DFT results

crystal, symmetry, experiment, functional, formation energy [eV/atom]
ThB2C, R-3m, -, r²SCAN+rVV10, -0.61
Be₅F₁₂KLi, "P2₁, #4", -, r²SCAN+rVV10, -3.43
PtSe, "P4/mbm, #127", -, DFT-r2SCAN, -0.27
lutetium monohydride (LuH), "P3̄m1, #164", -, DFT-r2SCAN, -0.52
ScF3, P6/mmm, "ScF3 (Pm-3m): formation enthalpy -1658 kJ/mol, or -4.296 eV/atom (298 K)", DFT-r2SCAN, -4.25
BaGaNaNi, "Cmcm, #63", -, DFT-PBEsol, -0.23
Cs₂Na₃O₅Ta, "C2/c, #15", -, DFT-r2SCAN, -2.15
Li₃O₂PS₂, "P2₁/c, #14", -, DFT-r2SCAN, -1.82